Calculations on In(Sn) (site 5 of 5) in Sn5Ge3Si4 (Pm, no. 6) (1-in-10 replacement) with DFT-PBEsol yield a N(E) within ~0.4 eV of EF of 0.147 states/eV per atom. Calculations on Cs4K4Te3Se (I4mm, no. 107) with PET-OMat-S (machine-learned potential) yield a bulk modulus K of 12 GPa. With MACE-MPA-0 (machine-learned potential), we obtain for Ba5O4 (I4/m) a second-order elastic constant C44 of 28.55 GPa, a Voigt-Reuss-Hill Poisson ratio ν_VRH of 0.255, a longitudinal wave velocity of the polycrystalline aggregate of 3.396 km s⁻¹, an isotropic aggregate VS of 1.948 km s⁻¹ and a Debye temperature from elastic constants of 217.8 K. With r²SCAN+SOC, we obtain for Zr(Ta) in TaCo2Cu (P4/mmm, no. 123) (1-in-8 replacement) an energy of substitution of -0.20 eV. With vdW-DF3-opt1, we obtain for neutral As(i) in In7As5Sb2 (Immm, no. 71) (28-atom supercell) a N(E) within ~0.4 eV of EF of 0.408 states/eV per atom. With DFT-r2SCAN, we obtain for a (11-20) thin film of GdCuO2 (thickness: approx. 7 Å, indexing: ordered cell, substitution: La for outermost Gd) a calculated E_gap of 2.18 eV. Calculations on neutral La(i) in LaRuCoB2 (I-4m2, no. 119) (25-atom supercell) with DFT-r2SCAN yield a max. displacement of host atoms of 0.740 Å. Calculations on HfZr5N6 (P-6m2, no. 187) with DFT-r2SCAN yield a N(E) within ~0.4 eV of EF of 0.243 states/eV per atom. With DFT-HSE06, we obtain for Pb(Mo) (site 4 of 4) in W5Mo7 (P2/m, no. 10) (1-in-14 replacement) an energy of substitution of 2.99 eV. Calculations on the (100) surface of ThPd2Ge2 (I4/mmm) (8.5 Å film) with MS-PBEl yield a workfunction of 4.07 eV. With DFT-HSE06, we obtain for the (100) facet of AgAl (P4/mmm, no. 123) (12.8 Å thick film) (remark: doubtful: it includes the strain energy of another functional's geometry) an E_surf of 0.86 J/m². With DFT-r2SCAN, we obtain for Hg2Zn3Se2S2Te (Pm, no. 6) a formation energy referenced to the R3m phases of Hg2Zn3Se4Te and Hg2Zn3S4Te of 2.760 meV/atom. Calculations on Sc(Al) in zinc aluminate spinel (Fd-3m, no. 227) (1-in-16 replacement) with DFT-HSE06 yield a calculated width of the largest electronic gap close to EF of 5.901 eV and a calculated energy gap between occupied and unoccupied states of 5.901 eV. Calculations on SrCuO6I (P312, no. 149) with r²SCAN+D4 (remark: doubtful) yield a mh* (harmonic average over directions) of 4.325 m_e. Calculations on W substituting for Ta in LaLu2TaO7 (Cmcm) (1 in 4) with DFT-r2SCAN yield a length of lattice vector a of 7.462 Å, a b-axis length of 10.44 Å, a c of 7.518 Å, an average bond length at the dopant site (6 nearest neighbors) of 1.978 Å and a relative change in volume per atom of -0.261 %. Calculations on In2AlGa3P4As2 (C2) with DFT-HSE06 yield a bulk modulus K of 76 GPa. Calculations on the (110) facet of Ga3PAs2 (C222_1, no. 20) (5.3 Å thick film) with DFT-HSE06 (remark: doubtful: the cells may differ in a second way, such as a distortion that only some of them made, so their differences needn't come from the stated change) yield an electron affinity of 3.17 eV. With DFT-PBEsol, we obtain for a (110) thin film of TiRuIrAl (roughly 11 Å in thickness, outermost Al sites occupied by Ga) a workfunction of 4.60 eV. Calculations on Zr(Ti) in TiAgZn6 (P4/mmm, no. 123) (1-in-4 replacement) with DFT-HSE06 yield a N(E) within ~0.4 eV of EF of 0.278 states/eV per atom. Calculations on Y3Ru2Ge4 (C2/m, no. 12) with PET-MAD-S 1.6 (machine-learned potential) yield a bulk modulus K of 96 GPa. With DFT-PBEsol, we obtain for Ni(Ru) in Sc3RuAl2 (P4/mmm, no. 123) (1-in-4 replacement) (remark: doubtful) an energy of substitution of 0.44 eV. With DFT-r2SCAN, we obtain for the (001) surface of V2Au (C2/m) (17.7 Å film) an E_surf of 1.68 J/m². Calculations on the (101) surface of LaTi2Ga4 (I4/mmm) (12.7 Å film) with DFT-HSE06 yield a calculated E_gap of 0.00 eV. With DFT-r2SCAN, we obtain for P(Se) in Cu3SbSe4 (P-43m, no. 215) (1-in-16 replacement) an energy of substitution of 0.67 eV.